DFT-PBEsol run on Cs2LiMoF6 (Fm-3m, No. 225) finished: unit-cell parameter a = 8.575 Å, mass per unit volume = 5.084 g/cm³, average nearest-neighbor distance = 2.276 Å
SCAN run on ordered Ta0.5Nb0.5Mo (P2/m, No. 10) (remark: doubtful: it includes the strain energy of another functional's geometry) finished: E_f = -0.1 eV/atom